DFT results

| Formula | Space group | Case | Theory | Remark | Result |
|---|---|---|---|---|---|
| ScTi2B6 | P6/mmm, no. 191 | - | r²SCAN-L | - | volume 9.0 Å³ per atom |
| AuCu2SbS4 | I-42m | - | GGA-PBEsol | - | lowest optical phonon at the zone centre (negative if imaginary) 10.46 cm⁻¹ |
| Rb2KTlI4 | P2/m, no. 10 | +1.2% [100] uniaxial strain | r2SCAN meta-GGA | - | calculated band gap 3.92 eV |
| Al2Se2Te | I41md, no. 109 | -3% [100] uniaxial strain | GGA-PBEsol | - | static dielectric constant 8.8 |
| Sc2RuIr | P4/mmm, no. 123 | - | HSE06 hybrid DFT | - | lowest optical phonon at the zone centre (negative if imaginary) 139.5 cm⁻¹ |
| HfIn | P21/m, no. 11 | - | rMS-RPBEl | - | volume 21.6 Å³ per atom |
| MgCdIn4O8 | F-43m, no. 216 | - | GGA-PBEsol | - | transverse speed of sound in a polycrystal 2.819 km/s; elastic Debye temperature 397.1 K |
| InScO3 | R3c, no. 161 | - | DD-r²SCANH | - | calculated band gap 5.39 eV |
| CsLaIn2Br6 | R3, no. 146 | - | r2SCAN meta-GGA | - | lowest optical phonon at the zone centre (negative if imaginary) 27.45 cm⁻¹ |
| In2AlGaAs2Sb2 | Pm, no. 6 | - | PET-OMAD-S (machine-learned potential) | - | lowest optical phonon at the zone centre (negative if imaginary) 40.98 cm⁻¹ |
| Ca4PNBr2 | P2/m, no. 10 | - | r2SCAN meta-GGA | doubtful | hole mass (harmonic mean over directions) 0.807 m_e |
| Sr2ZnCd3Pb2Si2 | C2, no. 5 | - | r2SCAN meta-GGA | - | lowest optical phonon at the zone centre (negative if imaginary) -30.69 cm⁻¹ |
| Zn5STe4 | R3m, no. 160 | [11-20], [0001] shear strain component = +2.25% | GGA-PBEsol | - | lowest optical phonon at the zone centre (negative if imaginary) 29.98 cm⁻¹ |
| Mo3W3Pt2 | C2 | - | optB88-vdW | - | density of states within about 0.4 eV of the Fermi level 0.808 states/eV per atom |
| Cd4HgZnTe6 | P3m1, no. 156 | - | GGA-PBEsol | - | shear modulus (Hill average) 14.56 GPa; Young's modulus (Hill average) 39.16 GPa; elastic constant C11 61.76 GPa; elastic constant C12 34.06 GPa; elastic constant C13 27.99 GPa |
| AlB3P4 | Cm, no. 8 | biaxially strained by +1.6% in the (010) plane | PBEsol on HSE06 bands with spin–orbit coupling | doubtful | hole mobility at 300 K (mean over directions) 710.0 cm²/(V s); hole mobility at 300 K (in the strained plane, on average) 301.7 cm²/(V s); hole mobility at 300 K (normal to the strained plane) 1526 cm²/(V s) |